According to HSE06, HfCaN₂ [R3̄m, rhombohedral] has a theoretical band gap of 1.4 eV.

According to PBEsol, orthorhombic nickel germanide has a theoretical band gap of 0.0 eV.

At the DD-r2SCANH with spin-orbit coupling level, BaSrO₄ [C2/m, monoclinic] shows a theoretical band gap of 6.3 eV.

At the HSE06 level, Sr₂Si₃O₈ [P2₁/c, monoclinic] shows a theoretical band gap of 6.1 eV.

At the HSE06 level, MgCd4S5 [I-4] shows a theoretical band gap of 2.6 eV.

At the HSE06 level, Ca₂Tl₂O₅ [Cmc2₁, orthorhombic] shows a theoretical band gap of 2.2 eV.

At the r²SCAN level, Pt₂ScLi [Fm3̄m, cubic] shows a theoretical band gap of 0.0 eV.

At the r2SCAN+rVV10 level, Ac₂TeS₂ [P6₃/mmc, hexagonal] shows a theoretical band gap of 2.5 eV.

At the HSE06 level, AlSi₂As [I4̄2d, tetragonal] shows a theoretical band gap of 1.1 eV.

According to HSE06, MnCoSr₂Si₂O₁₀ [P2₁, monoclinic] has a theoretical band gap of 1.7 eV.

According to HSE06, MgCsP [P4/nmm, tetragonal] has a theoretical band gap of 2.0 eV.

At the HSE06 level, AsPO5 [C2/c] shows a theoretical band gap of 4.9 eV.